Compound; Space group; Theory; Remark; K2SCl6–K2SBr6 mixing energy (Fm-3m endmembers as reference) [meV/atom]
Br5ClK2S; I4mm; DFT-r2SCAN; doubtful: the cell and its end members may not have kept one structure; 3.723